Relaxed structures from a DFT study of these cases:
- tetrakis(dimethylamido)hafnium adsorbed on a full inhibitor layer of butanethiol (bound by BuSH → C4H9S* + ½ H2; 5.0 per nm²) on Mo(110), with half a layer of O in threefold hollows (2×1)
- the reaction [C4H9S]* + Hf(NMe2)4 → NMe2* + [C4H9S]Hf(NMe2)3 (Hf(NMe2)4 = tetrakis(dimethylamido)hafnium) at a full inhibitor layer of butanethiol (bound by BuSH → C4H9S* + ½ H2; 5.0 per nm²) on Mo(110), with half a layer of O in threefold hollows (2×1)
- the reaction Hf(NMe2)4 → C8H23HfN4* + H* (by C-H scission, on the surface's metal atoms; Hf(NMe2)4 = tetrakis(dimethylamido)hafnium) at a full inhibitor layer of butanethiol (bound by BuSH → C4H9S* + ½ H2; 5.0 per nm²) on Mo(110), with half a layer of O in threefold hollows (2×1)
- the reaction Hf(NMe2)4 → HfC6H18N3* + C2H6N* (Hf(NMe2)4 = tetrakis(dimethylamido)hafnium) at a full inhibitor layer of butanethiol (bound by BuSH → C4H9S* + ½ H2; 5.0 per nm²) on Mo(110), with half a layer of O in threefold hollows (2×1)
- tetrakis(dimethylamido)hafnium adsorbed on a full inhibitor layer of butanethiol (bound by BuSH → C4H9S* + ½ H2; 5.0 per nm²), less one molecule per cell, on Mo(110), with half a layer of O in threefold hollows (2×1)
- the reaction Hf(NMe2)4 → C8H23HfN4* + H* (by C-H scission, on the surface's metal atoms; Hf(NMe2)4 = tetrakis(dimethylamido)hafnium) at a full inhibitor layer of butanethiol (bound by BuSH → C4H9S* + ½ H2; 5.0 per nm²), less one molecule per cell, on Mo(110), with half a layer of O in threefold hollows (2×1)
- the reaction Hf(NMe2)4 → HfC6H18N3* + C2H6N* (Hf(NMe2)4 = tetrakis(dimethylamido)hafnium) at a full inhibitor layer of butanethiol (bound by BuSH → C4H9S* + ½ H2; 5.0 per nm²), less one molecule per cell, on Mo(110), with half a layer of O in threefold hollows (2×1)
- the reaction [C4H9S]* + Hf(NMe2)4 → NMe2* + [C4H9S]Hf(NMe2)3 (Hf(NMe2)4 = tetrakis(dimethylamido)hafnium) at a full inhibitor layer of butanethiol (bound by BuSH → C4H9S* + ½ H2; 5.0 per nm²), less one molecule per cell, on Mo(110), with half a layer of O in threefold hollows (2×1)

They can include metastable forms and reference structures, such as a clean host or a free molecule. Learned potentials proposed many of the starting structures, and made any amorphous part.

A slab (C32H72Mo104O13S8), relaxed in r2SCAN+rVV10 with the first 52 atoms held:
229
Lattice="13.7045 0 0 -5.4097 13.2607 0 0 0 27.5" pbc="T T F"
Mo 2.164 0.51 6
Mo 9.016 0.51 6
Mo -0.361 1.53 6
Mo 6.492 1.53 6
Mo 3.967 2.55 6
Mo 10.819 2.55 6
Mo 1.443 3.57 6
Mo 8.295 3.57 6
Mo -1.082 4.59 6
Mo 5.77 4.59 6
Mo 3.246 5.61 6
Mo 10.098 5.61 6
Mo 0.721 6.63 6
Mo 7.573 6.63 6
Mo -1.803 7.65 6
Mo 5.049 7.65 6
Mo 2.525 8.671 6
Mo 9.377 8.671 6
Mo 0 9.691 6
Mo 6.852 9.691 6
Mo -2.525 10.711 6
Mo 4.328 10.711 6
Mo 1.803 11.731 6
Mo 8.655 11.731 6
Mo -0.721 12.751 6
Mo 6.131 12.751 6
Mo 0 0 8.223
Mo 6.852 0 8.223
Mo 4.328 1.02 8.223
Mo 11.18 1.02 8.223
Mo 1.803 2.04 8.223
Mo 8.655 2.04 8.223
Mo -0.721 3.06 8.223
Mo 6.131 3.06 8.223
Mo 3.606 4.08 8.223
Mo 10.459 4.08 8.223
Mo 1.082 5.1 8.223
Mo 7.934 5.1 8.223
Mo -1.443 6.12 8.223
Mo 5.41 6.12 8.223
Mo 2.885 7.14 8.223
Mo 9.737 7.14 8.223
Mo 0.361 8.161 8.223
Mo 7.213 8.161 8.223
Mo -2.164 9.181 8.223
Mo 4.688 9.181 8.223
Mo 2.164 10.201 8.223
Mo 9.016 10.201 8.223
Mo -0.361 11.221 8.223
Mo 6.492 11.221 8.223
Mo -2.885 12.241 8.223
Mo 3.967 12.241 8.223
Mo 2.192 0.503 10.417
Mo -0.35 1.532 10.409
Mo 1.47 3.55 10.44
Mo 8.324 3.563 10.425
Mo 5.783 4.588 10.424
Mo 3.276 5.619 10.429
Mo 0.729 6.614 10.414
Mo 7.585 6.607 10.442
Mo -1.804 7.635 10.447
Mo 9.409 8.671 10.414
Mo 6.84 9.687 10.444
Mo 1.812 11.725 10.417
Mo -0.706 12.743 10.427
Mo 9.038 0.508 10.485
Mo 6.514 1.524 10.473
Mo 3.986 2.559 10.466
Mo 10.822 2.556 10.461
Mo -1.064 4.59 10.501
Mo 10.132 5.621 10.471
Mo 5.076 7.668 10.48
Mo 2.571 8.673 10.479
Mo 0.008 9.675 10.457
Mo -2.502 10.719 10.474
Mo 4.354 10.713 10.478
Mo 8.675 11.715 10.454
Mo 6.153 12.779 10.474
Mo 6.834 0.025 12.641
Mo 1.798 2.074 12.617
Mo 3.71 4.114 12.645
Mo 7.905 5.137 12.622
Mo 9.828 7.146 12.643
Mo 2.875 7.188 12.643
Mo 0.343 8.223 12.603
Mo 7.395 8.179 12.647
Mo 9.025 10.231 12.616
Mo 0.169 0.078 12.663
Mo 11.338 1.025 12.696
Mo 4.319 1.062 12.694
Mo 8.728 2.073 12.724
Mo -0.707 3.128 12.658
Mo 6.279 3.121 12.667
Mo 10.428 4.063 12.748
Mo 1.251 5.159 12.669
Mo 5.388 6.198 12.725
Mo -2.168 9.18 12.71
Mo 2.21 10.242 12.679
Mo -0.217 11.275 12.688
Mo 6.539 11.261 12.722
Mo -2.775 12.27 12.656
Mo 3.958 12.274 12.677
Mo -1.274 6.171 12.828
Mo 4.794 9.253 12.858
O 8.383 0.383 13.832
O 5.999 1.472 13.802
O 3.341 2.466 13.812
O 0.953 3.475 13.788
O 9.439 5.521 13.82
O 7.073 6.549 13.827
O 1.893 8.549 13.783
O -0.512 9.62 13.821
O -3.141 10.618 13.801
O 8.234 11.689 13.805
O 5.536 12.67 13.834
O -1.64 4.459 13.853
O 4.386 7.526 13.924
S 6.561 9.53 14.457
S 12.974 1.27 14.617
S 5.166 4.534 14.555
S -2.502 7.564 14.589
S 3.572 10.557 14.634
S -1.234 12.605 14.568
S 9.902 2.688 14.748
S 0.473 6.261 14.713
H 3.057 3.931 15.589
H 8.351 4.343 15.569
H 9.041 7.287 15.652
H -3.295 12.017 15.682
H 7.235 12.495 15.815
H 7.774 2.688 15.875
C 8.644 3.349 15.92
H 0.411 4.176 15.914
C 3.931 4.482 15.938
H -1.153 4.98 15.949
H 2.879 8.62 15.856
H 0.818 9.951 15.902
H 11.254 0.323 15.982
C 12.34 0.263 16.026
C 10.069 7.209 16.012
C -2.254 12.038 16.006
C -0.081 5.14 16.066
H 3.66 5.529 16.112
C 2.935 9.676 16.125
H -1.937 11.007 16.178
H 10.258 6.16 16.258
C 6.454 9.525 16.288
H 5.065 7.888 16.365
H 5.781 10.351 16.536
H 6.724 7.42 16.636
H 7.461 9.789 16.628
C 1.604 10.201 16.623
H 1.634 11.294 16.706
H 4.921 2.833 16.881
C 5.987 8.199 16.862
H -3.605 9.166 16.896
H 3.71 9.824 16.88
H 3.023 0.684 16.981
C 4.562 3.833 17.153
C 10.353 8.136 17.175
C -2.07 12.922 17.222
H 0.295 0.837 17.267
C 12.908 0.769 17.339
C 9.242 3.398 17.316
H 10.169 3.986 17.296
C 0.261 5.772 17.402
H -2.279 8.132 17.401
H 12.544 1.787 17.53
H 5.44 4.411 17.457
H 1.339 5.968 17.459
H -0.232 6.75 17.478
H -1.012 12.98 17.502
H 9.529 2.387 17.626
H 1.294 8.49 17.885
H -0.851 9.818 17.875
H 5.047 12.714 17.939
H 2.767 3.051 18.042
H 8.017 5.014 18.017
C 1.296 9.581 17.986
H -3.933 12.246 18.045
H 8.512 7.605 18.154
H 7.344 3.424 18.321
C 3.586 3.726 18.32
C 8.277 3.997 18.332
H 7.47 12.097 18.29
C 9.57 7.715 18.416
C 5.769 8.316 18.369
C -2.899 12.376 18.383
H 0.338 3.927 18.505
H -1.237 4.695 18.507
H 3.123 4.702 18.505
H 4.435 6.621 18.531
C 7.116 13.114 18.505
C -0.162 4.899 18.578
H 5.002 9.076 18.562
C -0.032 10.049 18.56
H -2.537 11.376 18.64
H 9.908 6.721 18.727
H 2.106 9.825 18.685
H -0.031 11.13 18.719
H 6.683 8.685 18.848
C 5.62 13.078 18.796
H 6.124 6.236 18.864
H 10.659 0.816 19.038
C 5.349 6.996 18.998
H 9.341 9.687 19.287
H 13.063 0.18 19.401
H 2.151 1.003 19.388
H 4.764 2.275 19.414
H -0.25 9.57 19.518
C 2.538 0.006 19.616
C 4.273 3.235 19.587
C 9.717 8.699 19.568
H 5.398 12.427 19.644
C 8.849 4.016 19.743
H 9.795 4.563 19.779
H 5.038 3.946 19.909
C 0.155 5.551 19.917
H -2.938 8.816 19.851
H 3.556 0.126 19.993
H 1.227 5.739 20.015
H -0.357 6.513 20.012
H 9.045 3 20.096
H 5.161 7.099 20.068
H 3.566 3.105 20.409
H 8.163 4.488 20.449
H -3.478 12.848 20.422
H 9.166 8.369 20.45
H -0.153 4.925 20.757

A slab (C40H96HfMo104N4O13S8), relaxed in r2SCAN+rVV10 with the first 52 atoms held:
266
Lattice="13.7045 0 0 -5.4097 13.2607 0 0 0 32.5" pbc="T T F"
Mo 2.164 0.51 6
Mo 9.016 0.51 6
Mo -0.361 1.53 6
Mo 6.492 1.53 6
Mo 3.967 2.55 6
Mo 10.819 2.55 6
Mo 1.443 3.57 6
Mo 8.295 3.57 6
Mo -1.082 4.59 6
Mo 5.77 4.59 6
Mo 3.246 5.61 6
Mo 10.098 5.61 6
Mo 0.721 6.63 6
Mo 7.573 6.63 6
Mo -1.803 7.65 6
Mo 5.049 7.65 6
Mo 2.525 8.671 6
Mo 9.377 8.671 6
Mo 0 9.691 6
Mo 6.852 9.691 6
Mo -2.525 10.711 6
Mo 4.328 10.711 6
Mo 1.803 11.731 6
Mo 8.655 11.731 6
Mo -0.721 12.751 6
Mo 6.131 12.751 6
Mo 0 0 8.223
Mo 6.852 0 8.223
Mo 4.328 1.02 8.223
Mo 11.18 1.02 8.223
Mo 1.803 2.04 8.223
Mo 8.655 2.04 8.223
Mo -0.721 3.06 8.223
Mo 6.131 3.06 8.223
Mo 3.606 4.08 8.223
Mo 10.459 4.08 8.223
Mo 1.082 5.1 8.223
Mo 7.934 5.1 8.223
Mo -1.443 6.12 8.223
Mo 5.41 6.12 8.223
Mo 2.885 7.14 8.223
Mo 9.737 7.14 8.223
Mo 0.361 8.161 8.223
Mo 7.213 8.161 8.223
Mo -2.164 9.181 8.223
Mo 4.688 9.181 8.223
Mo 2.164 10.201 8.223
Mo 9.016 10.201 8.223
Mo -0.361 11.221 8.223
Mo 6.492 11.221 8.223
Mo -2.885 12.241 8.223
Mo 3.967 12.241 8.223
Mo 2.184 0.495 10.414
Mo -0.362 1.525 10.422
Mo 1.46 3.54 10.445
Mo 8.321 3.57 10.426
Mo 5.784 4.578 10.419
Mo 3.275 5.607 10.428
Mo 0.728 6.615 10.421
Mo 5.058 7.648 10.425
Mo 9.401 8.666 10.415
Mo 6.844 9.704 10.419
Mo 4.373 10.732 10.444
Mo 1.821 11.725 10.42
Mo 8.661 11.711 10.426
Mo -0.704 12.74 10.434
Mo 9.05 0.51 10.485
Mo 6.517 1.518 10.469
Mo 3.979 2.544 10.482
Mo 10.829 2.564 10.471
Mo -1.063 4.596 10.498
Mo 10.134 5.625 10.482
Mo 7.582 6.616 10.464
Mo -1.81 7.648 10.459
Mo 2.556 8.673 10.469
Mo 0.017 9.677 10.463
Mo -2.501 10.717 10.485
Mo 6.161 12.768 10.5
Mo 0.121 0.029 12.638
Mo 6.849 0.015 12.641
Mo 1.78 2.029 12.627
Mo 3.704 4.118 12.643
Mo 7.891 5.142 12.636
Mo 2.866 7.196 12.635
Mo 7.323 8.207 12.614
Mo 0.343 8.258 12.613
Mo 8.897 10.232 12.622
Mo 4.319 1.05 12.679
Mo 11.33 1.034 12.739
Mo 8.741 2.061 12.676
Mo -0.707 3.131 12.685
Mo 6.282 3.106 12.668
Mo 10.435 4.088 12.742
Mo 1.257 5.168 12.651
Mo 5.388 6.191 12.706
Mo 9.814 7.154 12.653
Mo -2.196 9.212 12.692
Mo 4.925 9.201 12.716
Mo 2.292 10.261 12.67
Mo -0.195 11.272 12.697
Mo -2.797 12.258 12.657
Mo 4.011 12.284 12.672
Mo -1.288 6.203 12.849
O 8.394 0.384 13.821
O 5.987 1.448 13.803
O 3.345 2.448 13.793
O 0.988 3.498 13.772
O 9.415 5.512 13.828
O 7.069 6.637 13.82
O 4.43 7.571 13.847
O 1.934 8.603 13.77
O -0.537 9.62 13.834
O -3.23 10.625 13.767
O 8.099 11.632 13.804
O -1.645 4.483 13.875
O 5.583 12.618 13.887
Mo 6.343 10.781 14.023
S 13.006 1.326 14.541
S 5.205 4.528 14.549
S -2.516 7.534 14.598
S 3.872 10.462 14.615
S -1.234 12.518 14.592
S 9.96 2.618 14.694
S 0.481 6.29 14.693
H 7.69 2.406 15.517
H 2.996 4.059 15.467
N 6.899 9.873 15.646
H 5.596 8.213 15.679
H 3.28 8.439 15.745
H 0.346 4.165 15.822
H 1.192 9.752 15.843
H -3.096 11.593 15.789
C 8.591 2.884 15.908
C 3.939 4.39 15.903
H 9.2 7.111 15.883
H 8.428 3.964 15.96
H 10.377 5.809 16.035
H -1.638 10.624 15.978
C -2.033 11.643 16.017
H -1.12 5.116 16.059
C -0.03 5.162 16.061
C 10.254 6.894 16.065
C 3.309 9.48 16.07
H 8.931 9.664 16.139
H 8.373 11.337 16.058
H 6.798 12.919 16.105
C 12.525 0.698 16.205
H 7.252 7.878 16.163
C 6.446 8.621 16.219
H 3.823 5.409 16.285
C 8.088 10.334 16.362
H 11.662 1.298 16.497
H 4.701 2.476 16.492
C 1.964 9.936 16.596
H 0.856 0.293 16.736
H 4.091 9.617 16.817
H 1.973 11.016 16.793
C 4.426 3.426 16.965
C 0.015 0.874 17.131
H 9.227 1.203 17.053
H 0.329 1.924 17.097
C 8.996 2.258 17.235
H 3.298 0.103 17.309
H 1.611 5.76 17.317
H -2.975 8.598 17.291
H 6.2 8.757 17.282
H 5.333 3.826 17.432
C 0.517 5.706 17.367
C -2.937 7.504 17.351
H 7.914 10.315 17.445
H 4.194 11.749 17.402
C -1.784 12.318 17.35
H 0.17 6.734 17.505
H -1.883 7.238 17.485
H 2.545 2.596 17.586
H 9.918 2.73 17.597
H -0.501 9.253 17.639
H -0.712 12.335 17.578
H 1.726 8.096 17.656
H 5.451 6.457 17.846
H 5.816 11.164 17.794
H 6.963 2 17.886
H 4.047 7.539 17.915
C 1.642 9.164 17.873
C 3.355 3.188 18.027
H 7.507 4.494 18.051
H -3.625 11.634 18.239
C 4.942 11.676 18.204
C 7.908 2.365 18.303
H 2.909 4.146 18.313
H 0.45 3.844 18.433
C 0.252 9.469 18.401
H -2.299 10.51 18.392
C -2.551 11.573 18.445
H 9.9 5.937 18.538
C 4.697 6.902 18.513
H 8.935 7.402 18.473
H 5.243 12.701 18.457
C 13.45 0.467 18.579
H -0.995 4.822 18.612
C 0.1 4.872 18.571
C 9.964 7.031 18.558
H 2.399 9.384 18.634
H 7.713 12.682 18.611
H 0.158 10.523 18.67
H 11.473 1.366 18.795
C 7.733 3.777 18.846
H 4.091 6.075 18.914
H 4.392 1.556 19.014
H 0.699 0.5 19.119
H 8.159 1.692 19.129
H 2.452 11.703 19.085
C 12.443 1.357 19.297
H -0.911 2.39 19.341
C 3.904 2.5 19.268
H 8.645 4.117 19.343
H 0.009 8.878 19.289
N 4.418 10.981 19.369
H 6.921 3.827 19.574
N 5.314 7.654 19.579
H 4.646 3.132 19.763
H 7.002 6.385 19.811
C 0.645 5.43 19.879
H 1.738 5.448 19.872
C 10.576 7.49 19.874
H -3.065 8.58 19.913
C 3.225 11.643 19.864
C -2.271 12.08 19.852
H 3.114 2.286 19.991
H 0.305 6.457 20.038
H -2.12 7.084 19.992
H -2.586 13.118 19.974
H -1.203 12.034 20.083
H 3.441 12.675 20.182
H 12.277 1.019 20.323
Hf 5.442 9.516 20.334
S 7.84 10.083 20.268
C 6.175 6.808 20.397
H -2.799 11.475 20.593
H 0.326 4.835 20.737
H 9.977 7.17 20.729
H 2.802 11.103 20.714
H 5.614 5.976 20.848
H 8.595 12.241 20.963
H 6.632 7.379 21.219
H 6.881 12.082 21.279
C 7.84 11.56 21.363
N 4.708 9.48 22.22
H 4.317 7.43 22.427
H 4.928 11.574 22.352
C 8.141 11.218 22.811
H 9.121 10.732 22.869
C 4.246 8.354 23.003
C 4.577 10.727 22.95
H 7.414 10.478 23.164
H 3.529 10.93 23.216
H 3.196 8.482 23.302
H -4.849 13.172 23.361
H 7.137 12.941 23.616
C 8.112 12.448 23.712
H 4.835 8.23 23.924
H 5.158 10.717 23.884
C 8.37 12.104 25.172
H -4.357 11.632 25.296
H 7.618 11.405 25.546
H 8.346 12.992 25.806

A slab (C30H69Mo104NO13S7), relaxed in r2SCAN+rVV10 with the first 52 atoms held:
224
Lattice="13.7045 0 0 -5.4097 13.2607 0 0 0 32.5" pbc="T T F"
Mo 2.164 0.51 6
Mo 9.016 0.51 6
Mo -0.361 1.53 6
Mo 6.492 1.53 6
Mo 3.967 2.55 6
Mo 10.819 2.55 6
Mo 1.443 3.57 6
Mo 8.295 3.57 6
Mo -1.082 4.59 6
Mo 5.77 4.59 6
Mo 3.246 5.61 6
Mo 10.098 5.61 6
Mo 0.721 6.63 6
Mo 7.573 6.63 6
Mo -1.803 7.65 6
Mo 5.049 7.65 6
Mo 2.525 8.671 6
Mo 9.377 8.671 6
Mo 0 9.691 6
Mo 6.852 9.691 6
Mo -2.525 10.711 6
Mo 4.328 10.711 6
Mo 1.803 11.731 6
Mo 8.655 11.731 6
Mo -0.721 12.751 6
Mo 6.131 12.751 6
Mo 0 0 8.223
Mo 6.852 0 8.223
Mo 4.328 1.02 8.223
Mo 11.18 1.02 8.223
Mo 1.803 2.04 8.223
Mo 8.655 2.04 8.223
Mo -0.721 3.06 8.223
Mo 6.131 3.06 8.223
Mo 3.606 4.08 8.223
Mo 10.459 4.08 8.223
Mo 1.082 5.1 8.223
Mo 7.934 5.1 8.223
Mo -1.443 6.12 8.223
Mo 5.41 6.12 8.223
Mo 2.885 7.14 8.223
Mo 9.737 7.14 8.223
Mo 0.361 8.161 8.223
Mo 7.213 8.161 8.223
Mo -2.164 9.181 8.223
Mo 4.688 9.181 8.223
Mo 2.164 10.201 8.223
Mo 9.016 10.201 8.223
Mo -0.361 11.221 8.223
Mo 6.492 11.221 8.223
Mo -2.885 12.241 8.223
Mo 3.967 12.241 8.223
Mo 2.179 0.495 10.417
Mo -0.363 1.527 10.424
Mo 1.458 3.538 10.446
Mo 8.327 3.57 10.425
Mo 5.783 4.577 10.419
Mo 3.275 5.607 10.429
Mo 0.729 6.615 10.421
Mo 5.058 7.649 10.422
Mo 9.402 8.67 10.416
Mo 6.844 9.704 10.418
Mo 4.372 10.731 10.441
Mo 1.82 11.726 10.419
Mo 8.66 11.713 10.431
Mo -0.705 12.743 10.433
Mo 9.046 0.508 10.481
Mo 6.52 1.521 10.473
Mo 3.976 2.543 10.483
Mo 10.828 2.565 10.47
Mo -1.064 4.599 10.499
Mo 10.134 5.627 10.48
Mo 7.582 6.617 10.46
Mo -1.808 7.65 10.459
Mo 2.554 8.671 10.47
Mo 0.017 9.677 10.46
Mo -2.501 10.719 10.482
Mo 6.16 12.768 10.497
Mo 6.854 0.015 12.642
Mo 1.775 2.028 12.63
Mo 3.698 4.113 12.647
Mo 7.898 5.144 12.63
Mo 1.254 5.157 12.65
Mo 2.869 7.192 12.635
Mo 9.812 7.154 12.647
Mo 7.324 8.205 12.614
Mo 0.346 8.255 12.619
Mo 8.894 10.23 12.629
Mo 0.119 0.019 12.65
Mo 11.328 1.011 12.718
Mo 4.314 1.055 12.678
Mo 8.749 2.067 12.695
Mo -0.712 3.118 12.687
Mo 6.29 3.101 12.658
Mo 10.432 4.082 12.75
Mo 5.394 6.185 12.707
Mo -2.193 9.215 12.699
Mo 4.928 9.2 12.72
Mo 2.291 10.255 12.669
Mo -0.191 11.269 12.691
Mo -2.801 12.253 12.66
Mo 4.008 12.279 12.667
Mo -1.287 6.2 12.834
O 8.401 0.382 13.821
O 5.986 1.45 13.793
O 3.338 2.451 13.798
O 0.975 3.496 13.78
O 9.422 5.523 13.83
O 7.074 6.632 13.821
O 4.43 7.567 13.846
O 1.942 8.6 13.774
O -0.528 9.623 13.836
O -3.237 10.625 13.778
O 8.087 11.619 13.819
O -1.643 4.483 13.867
O 5.584 12.609 13.877
Mo 6.331 10.767 14.049
S 12.982 1.324 14.55
S 5.185 4.538 14.533
S -2.511 7.559 14.574
S 3.864 10.468 14.607
S -1.227 12.5 14.578
S 0.473 6.311 14.673
S 9.894 2.69 14.75
H 8.167 4.197 15.434
H 2.963 4.729 15.485
H 5.588 8.148 15.644
H 7.708 2.506 15.728
N 6.838 9.846 15.684
C 8.513 3.241 15.832
H 3.366 8.478 15.844
H -2.98 11.426 15.815
H 0.285 4.235 15.879
C 3.958 4.612 15.922
H 9.19 7.337 15.884
H -1.183 5.197 16.023
H 1.212 9.64 15.951
H -1.43 10.603 16.004
C -1.922 11.58 16.026
C -0.094 5.244 16.066
H 10.276 5.964 16.087
C 10.228 7.055 16.071
C 3.349 9.535 16.111
H 8.283 11.333 16.109
H 6.692 12.927 16.075
C 12.438 0.698 16.195
H 7.23 7.855 16.191
C 6.4 8.571 16.227
H 3.673 2.52 16.266
H 8.806 9.67 16.397
H 11.574 1.312 16.455
H 4.215 5.531 16.459
C 7.955 10.361 16.468
C 1.997 9.955 16.646
H 1.938 11.047 16.732
H 0.744 0.269 16.818
C 4.033 3.393 16.82
H 4.139 9.75 16.833
H 6.66 4.99 16.851
H 5.072 3.19 17.098
H 3.34 0.09 17.229
C -0.12 0.838 17.183
H 0.197 1.888 17.211
H -2.885 8.784 17.197
C 8.969 3.365 17.276
H 9.765 4.117 17.342
C -2.896 7.695 17.315
H 6.098 8.681 17.278
C -1.711 12.323 17.329
C 0.405 5.833 17.371
H 1.5 5.827 17.389
H 0.117 6.888 17.435
H -1.851 7.388 17.42
H 7.67 10.441 17.526
H 9.41 2.417 17.602
H -0.643 12.39 17.563
H 2.176 3.883 17.768
C 7.12 5.043 17.84
H 7.83 5.872 17.819
H 1.945 8.231 17.928
H -0.37 9.217 17.895
C 1.785 9.311 18.016
C 3.195 3.63 18.073
H 7.088 2.92 18.214
C 7.817 3.738 18.211
H -3.538 11.663 18.253
H -2.204 10.546 18.419
H 2.626 1.604 18.535
H 0.063 4.014 18.476
H 9.017 7.701 18.509
C -2.461 11.608 18.455
C 13.22 0.379 18.595
H 3.586 4.509 18.6
C -0.14 5.086 18.584
H -1.233 5.184 18.603
H 6.337 5.291 18.561
H 9.964 6.232 18.649
C 10.043 7.323 18.582
C 0.401 9.584 18.578
H 7.575 12.57 18.581
H 11.119 0.944 18.688
H 2.548 9.679 18.711
H 0.241 10.655 18.709
C 3.147 2.437 19.01
H 0.402 0.489 19.229
C 12.055 1.149 19.209
H 12.23 2.227 19.162
H 8.204 3.806 19.234
H 4.149 2.092 19.276
H 0.248 9.104 19.547
C -2.997 7.864 19.841
H -2.932 8.954 19.816
C -2.166 12.144 19.849
H 2.615 2.676 19.935
H 1.537 5.431 19.909
C 0.456 5.591 19.891
H -1.98 7.476 19.938
H 0.284 6.664 20.009
H -2.48 13.182 19.957
H -1.096 12.1 20.066
H 11.913 0.877 20.256
H -2.683 11.558 20.612
H 10.154 7.582 20.738
H 0.026 5.085 20.757
